Computed values

Task: estimate the r2SCAN on HSE06 geometries result for the Fe-P pair (Fe_Ga–P_N) in wurtzite GaN (space group P63mc) (charge +1, spin 2, about C3v symmetry, nucleus: Ga with 4 N at 1.96 Å, 5.58 Å from the atom with the most spin) (remark: may be spin-contaminated; the isotropic part lacks core polarization; in a test radical the isotropic part was over 25% off the all-electron value).
Answer: isotropic ⁶⁹Ga hyperfine coupling a -1.60 MHz and axial ⁶⁹Ga hyperfine coupling b (A∥ = a + 2b) 0.08 MHz

Task: estimate the DD-PBE0 on HSE06 geometries result for a vacancy of O next to a vacancy of O in β-Ga2O3 (space group C2/m) (charge +1, spin 1/2, on the O site with 3 Ga at a mean 1.91 Å and the O site with 3 Ga at a mean 1.87 Å, about C1 symmetry, nucleus: Ga with 5 O at 1.91 to 2.04 Å, 3.34 Å from the atom with the most spin) (remark: this charge is never the stable one; the isotropic part lacks core polarization).
Answer: isotropic ⁶⁹Ga hyperfine coupling a 232 MHz and axial ⁶⁹Ga hyperfine coupling b (A∥ = a + 2b) 13.6 MHz

Q: What does DD-PBE0 on HSE06 geometries give for C on As's site next to a vacancy of As in zinc-blende GaAs (space group F-43m) (charge +1, spin 1/2, about Cs symmetry, nucleus: Ga with 3 As at 2.44 to 2.45 Å, with the most spin) (remark: this charge is never the stable one; the isotropic part lacks core polarization)?
A: The isotropic ⁶⁹Ga hyperfine coupling a is 552 MHz and the axial ⁶⁹Ga hyperfine coupling b (A∥ = a + 2b) is 60.3 MHz.